Computed values

compound; space group; case; method; remark; result
cubic BrF₆Rb₂Te; Fm3̄m, No. 225; -; SevenNet-0 (machine-learned potential); -; "single-crystal elastic constant C11 35.16 GPa; single-crystal elastic constant C12 6.57 GPa; single-crystal elastic constant C44 -2.23 GPa"
cubic BaFI; F4̄3m, No. 216; at 4 GPa; SevenNet-0+D3(BJ) (machine-learned potential); -; "single-crystal elastic constant C11 62.00 GPa; single-crystal elastic constant C12 40.03 GPa; single-crystal elastic constant C44 -102.9 GPa"
rhombohedral AgCo₂Cu₃Sn₂; R3m, No. 160; -; MACE-MPA-0 (machine-learned potential); -; "single-crystal elastic constant C11 102.2 GPa; single-crystal elastic constant C12 126.1 GPa; single-crystal elastic constant C13 74.26 GPa; single-crystal elastic constant C33 210.6 GPa; single-crystal elastic constant C44 2.73 GPa"
cubic Ag₂BiCo; Fm3̄m, No. 225; -; MACE-MPA-0 (machine-learned potential); -; "single-crystal elastic constant C11 49.98 GPa; single-crystal elastic constant C12 82.72 GPa; single-crystal elastic constant C44 9.54 GPa"
cubic AuCuGaLi; F4̄3m, No. 216; -; PET-OMat-S (machine-learned potential); -; "single-crystal elastic constant C11 82.09 GPa; single-crystal elastic constant C12 85.68 GPa; single-crystal elastic constant C44 48.64 GPa"
cubic AuHg₃; Pm3̄m, No. 221; -; PET-OMAD-S (machine-learned potential); doubtful: the cell is unstable against strain in DFT; "single-crystal elastic constant C11 84.56 GPa; single-crystal elastic constant C12 69.85 GPa; single-crystal elastic constant C44 -15.58 GPa"
trigonal AsNY₂; P3m1, No. 156; -; PET-OMat-S (machine-learned potential); -; "single-crystal elastic constant C11 75.02 GPa; single-crystal elastic constant C12 53.54 GPa; single-crystal elastic constant C13 60.78 GPa; single-crystal elastic constant C33 128.2 GPa; single-crystal elastic constant C44 -11.81 GPa"
tetragonal Al₂NiTa; I4/mmm, No. 139; -; EAM (force field); doubtful: it relaxed to a cell whose proportions differ from the given one's by over 8%; "single-crystal elastic constant C11 190.9 GPa; single-crystal elastic constant C12 37.84 GPa; single-crystal elastic constant C13 92.09 GPa; single-crystal elastic constant C33 197.2 GPa; single-crystal elastic constant C44 35.49 GPa"
cubic Al₂GeO₄; Fd3̄m, No. 227; -; MACE-MPA-0 (machine-learned potential); doubtful: the cell is unstable against strain in DFT; "single-crystal elastic constant C11 206.6 GPa; single-crystal elastic constant C12 135.5 GPa; single-crystal elastic constant C44 -57.09 GPa"
VBr2; P-3m1; on the lattice of VI2; PBE+D3(BJ); -; "single-crystal elastic constant C11 45.03 GPa; single-crystal elastic constant C12 3.13 GPa; single-crystal elastic constant C13 -2.98 GPa; single-crystal elastic constant C33 -0.97 GPa; single-crystal elastic constant C44 2.79 GPa; largest on-site spin moment 2.668 μ_B"
cubic Ag₂GeIn; Fm3̄m, No. 225; -; PET-OMat-S (machine-learned potential); -; "single-crystal elastic constant C11 49.53 GPa; single-crystal elastic constant C12 68.81 GPa; single-crystal elastic constant C44 7.08 GPa"
tetragonal Au₂BrCl; I4₁md, No. 109; -; SevenNet-0+D3(BJ) (machine-learned potential); -; "single-crystal elastic constant C11 25.57 GPa; single-crystal elastic constant C12 17.46 GPa; single-crystal elastic constant C13 21.12 GPa; single-crystal elastic constant C33 48.82 GPa; single-crystal elastic constant C44 0.30 GPa"